According to B2GP-PLYP-D3(BJ)//ωB97X-D3(BJ), the gas-phase ion-pair formation e⁻ + AlCl(NEt2) → AlCl⁻ + NEt2⁺ (rearranged) + e⁻ (remark: not checked against measurements) has a 0 K thermochemical threshold energy of 6.89 eV.
According to B2GP-PLYP-D3(BJ)//ωB97X-D3(BJ), the gas-phase dissociative ionization e⁻ + RuI → Ru⁺ + I + 2 e⁻ (remark: not checked against measurements; includes a large, rough spin-orbit shift; an atom's spin-orbit lowering may be too small) has a 0 K thermochemical threshold energy of 9.77 eV.
According to CCSD(T)//ωB97X-D3(BJ), the gas-phase dissociative ionization e⁻ + PhEt → Ph + C2H5⁺ + 2 e⁻ (parent molecule: ethylbenzene) has a 0 K thermochemical threshold energy of 12.44 eV.
At the r2SCAN-D4//ωB97X-D3(BJ) level, the gas-phase dissociative electron attachment e⁻ + EtCOOH → CH3CH2CO⁻ + OH (parent molecule: propionic acid) (remark: not checked against measurements) shows a 0 K thermochemical threshold energy of 4.28 eV.
According to CCSD(T)//ωB97X-D3(BJ), the gas-phase dissociative ionization e⁻ + RhMeF2 → RhMeF⁺ + F + 2 e⁻ (remark: not checked against measurements) has a 0 K thermochemical threshold energy of 13.02 eV.
At the PBE0-D3(BJ)//ωB97X-D3(BJ) level, the gas-phase electron-impact dissociative ionization Ge(NH2) + e⁻ → Ge⁺ + NH2 + 2e⁻ (remark: not checked against measurements) shows a 0 K thermochemical threshold energy of 11.43 eV.
At the r2SCAN-D4//ωB97X-D3(BJ) level, electron-impact cracking of FeI2(CO)4 gas to FeI(CO)4⁺ + I + 2e⁻ (remark: not checked against measurements; includes a large, rough spin-orbit shift) shows a 0 K thermochemical threshold energy of 9.68 eV.
At the r2SCAN-D4//ωB97X-D3(BJ) level, the gas-phase ion-pair formation e⁻ + VCl3(NHMe) → VCl2(NHMe)⁺ + Cl⁻ + e⁻ (remark: not checked against measurements; the double hybrid and the other functionals disagree) shows a 0 K thermochemical threshold energy of 8.01 eV.
At the B2GP-PLYP-D3(BJ)//ωB97X-D3(BJ) level, the gas-phase dissociative ionization e⁻ + V(O)H2 → VH2 + O⁺ + 2 e⁻ (remark: not checked against measurements) shows a 0 K thermochemical threshold energy of 20.27 eV.
According to ωB97M-V//ωB97X-D3(BJ), electron-impact cracking of SiHFBrI gas to SiHFI⁺ + Br + 2e⁻ (remark: not checked against measurements) has a 0 K thermochemical threshold energy of 11.63 eV.
At the B2GP-PLYP-D3(BJ)//ωB97X-D3(BJ) level, the dipolar dissociation (DD) channel e⁻ + CF2Cl2 → Cl⁻ + [CF2Cl]⁺ + e⁻ (gas phase) (remark: not checked against measurements) shows a 0 K thermochemical threshold energy of 8.32 eV.
According to PBE0-D3(BJ)//ωB97X-D3(BJ), the gas-phase dissociative ionization e⁻ + SiMe(SiH3) → SiMe + SiH3⁺ + 2 e⁻ (remark: not checked against measurements) has a 0 K thermochemical threshold energy of 10.75 eV.
At the B2GP-PLYP-D3(BJ)//ωB97X-D3(BJ) level, the dipolar dissociation (DD) channel e⁻ + NbO2 → O⁻ + [NbO]⁺ + e⁻ (gas phase) (remark: not checked against measurements) shows a 0 K thermochemical threshold energy of 12.47 eV.
At the B2GP-PLYP-D3(BJ)//ωB97X-D3(BJ) level, the gas-phase dissociative ionization e⁻ + VOBr → VO⁺ + Br + 2 e⁻ (remark: not checked against measurements) shows a 0 K thermochemical threshold energy of 11.07 eV.
According to CCSD(T)//ωB97X-D3(BJ), the gas-phase ion-pair formation e⁻ + PH(CF3) → P(CF3)⁺ (rearranged) + H⁻ + e⁻ (remark: not checked against measurements) has a 0 K thermochemical threshold energy of 10.83 eV.
At the PBE0-D3(BJ)//ωB97X-D3(BJ) level, the gas-phase dissociative electron attachment e⁻ + AlH2(NMe3) → AlH(NMe3)⁻ (as loosely held pieces) + H (remark: not checked against measurements) shows a 0 K thermochemical threshold energy of 2.81 eV.
At the B2GP-PLYP-D3(BJ)//ωB97X-D3(BJ) level, the gas-phase ion-pair formation e⁻ + GeMeF3 → GeF3⁻ + CH3⁺ + e⁻ (remark: not checked against measurements) shows a 0 K thermochemical threshold energy of 9.70 eV.
At the r2SCAN-D4//ωB97X-D3(BJ) level, the gas-phase dissociative ionization e⁻ + Si(NMe2)(OEt) → Si(OEt)⁺ + NMe2 + 2 e⁻ (remark: not checked against measurements) shows a 0 K thermochemical threshold energy of 9.96 eV.
At the PBE0-D3(BJ)//ωB97X-D3(BJ) level, the gas-phase dissociative ionization e⁻ + Re(OH)3 → Re(OH)2⁺ + OH + 2 e⁻ (remark: not checked against measurements; includes a large, rough spin-orbit shift; a ground state's spin is unsure) shows a 0 K thermochemical threshold energy of 11.60 eV.
According to r2SCAN-D4//ωB97X-D3(BJ), the dipolar dissociation (DD) channel e⁻ + GeCl3(NH2) → Cl⁻ + [GeCl2(NH2)]⁺ + e⁻ (gas phase) (remark: not checked against measurements) has a 0 K thermochemical threshold energy of 7.98 eV.
At the r2SCAN-D4//ωB97X-D3(BJ) level, dissociative electron attachment to gas-phase SO yielding O⁻ and S (remark: not checked against measurements) shows a 0 K thermochemical threshold energy of 4.16 eV.
At the r2SCAN-D4//ωB97X-D3(BJ) level, the gas-phase DEA process e⁻ + Ca(OH) → Ca + OH⁻ (remark: not checked against measurements) shows a 0 K thermochemical threshold energy of 2.77 eV.
According to r2SCAN-D4//ωB97X-D3(BJ), electron-impact cracking of CrBr4 gas to CrBr3⁺ + Br + 2e⁻ (remark: not checked against measurements; the double hybrid and the other functionals disagree; a ground state's spin is unsure) has a 0 K thermochemical threshold energy of 11.69 eV.
According to ωB97M-V//ωB97X-D3(BJ), the gas-phase dissociative electron attachment e⁻ + PbOCl2 → PbOCl + Cl⁻ (remark: not checked against measurements) has a 0 K thermochemical threshold energy of -2.03 eV.